First-principles data

[DFT (r2SCAN)] tetragonal Ag2GeMoN4 (I-4): electron effective mass = 0.68 m0
[OFR2] monoclinic Ag3In2GaO6 (C2/m): electron effective mass = 0.30 m0
[vdW-DF3-opt2] triclinic Cs3RbPd2Te3Se (P1) (remark: doubtful): electron effective mass = 0.62 m0
[DFT (r2SCAN)] rhombohedral SrBi2Ga2O7 (R32): electron effective mass = 0.90 m0
[MS1] orthorhombic Zn2HfO4 (Pbam): electron effective mass = 0.31 m0
[r2SCAN+D3(BJ)-ATM] rhombohedral Mg4S3O5 (R3) (remark: doubtful): electron effective mass = 1.31 m0
[MVS] tetragonal Tl2GeCl5Br (I4mm): electron effective mass = 0.57 m0
[DFT (r2SCAN)] Sr5MgS6 (C2/m) (remark: doubtful): electron effective mass = 0.44 m0
[PBEsol+U] hexagonal BaCdOS (P63mc): electron effective mass = 0.24 m0
[DFT (PBEsol)] trigonal Be2Zn4S5Se (P3m1): electron effective mass = 0.21 m0
[DFT (r2SCAN)] SrZnOS (P63mc): electron effective mass = 0.26 m0
[DFT (PBEsol)] orthorhombic Mg2Cd2STe3 (Pmm2): electron effective mass = 0.13 m0
[TM] tetragonal Li2GaAlO4 (I-4): electron effective mass = 0.43 m0
[DFT (r2SCAN)] rhombohedral NaSr2TlCl6 (R3): electron effective mass = 1.05 m0
[DFT (PBEsol)] SnHfSi2O8 (Cmmm): electron effective mass = 0.38 m0
[DFT (r2SCAN)] BeInAlTe2Se2 (C2): electron effective mass = 0.21 m0